Formula, System, Theory, Remark, Result
freestanding anatase (I41/amd) TiO₂ (100) slab with 8 cation layers, "peroxo groups on both faces, from 3 extra O on each per 72 Å², 2×1 cell", PBEsol on r2SCAN+rVV10 geometries, not checked against measurements, "surface energy (mean of both faces, relative to the crystal and free O2 at 0 K) 1.06 J/m2; oxygen adsorption energy E_ads per adatom in the peroxo configuration, with respect to the clean film and O₂ (exothermic if negative) 0.546 eV; absolute value of the vacuum-level discontinuity across the film 0.00 eV"
"free-standing Hf₀.₅Zr₀.₅O₂ slab (parent phase: tetragonal P42/nmc, orientation: (112), cation layers: 8)", "indices based on a 3.6 × 3.6 × 5.2 Å unit cell, layered Hf/Zr ordering, 2 adsorbed H₂O per face, 37 Å² surface cell", PBEsol on r2SCAN+rVV10 geometries, the same calculation in r2SCAN+rVV10 missed its lab check; it may have no barrier to the lower form; only metastable, "surface energy (mean of both faces, relative to the crystal and free H2O at 0 K) 0.15 J/m2"
freestanding (100)-oriented nonpolar Pbcn ZrO₂ thin film with a thickness of 6 cation layers, "indexed in a 5.0 × 5.6 × 5.2 Å basis, double-sided replacement of oxygen with NH, 1 per side per 29 Å² cell", LDA on r2SCAN+rVV10 geometries, not checked against measurements; the Pbcn crystal isn't quite a minimum; it may have no barrier to the lower form; only metastable, "surface energy (mean of both faces, relative to the crystal and free NH3 and H2O at 0 K) 2.59 J/m2; energy with respect to the bulk monoclinic (P21/c) phase and isolated NH₃ and H₂O molecules at 0 K 983.0 meV per cation"
free-standing rutile (P42/mnm) GeO₂(101) slab with 6 cation layers, "each face: 1 O sites substituted by 2 Cl per site, 2×1 cell, 46 Å²", r2SCAN+rVV10, not checked against measurements, "surface energy (mean of both faces, relative to the crystal and free HCl and H2O at 0 K) 1.48 J/m2; energy with respect to rutile-structured (P42/mnm) bulk and isolated gas-phase HCl and H₂O at 0 K 357.6 meV per cation; E(products) − E(reactants) per O replaced by 2 Cl when the clean slab reacts with HCl and liberates H₂O -1.679 eV; absolute value of the vacuum-level discontinuity across the film 0.05 eV; IE shift vs. bare film (from bulk Ev, avg. of both faces) 0.56 eV"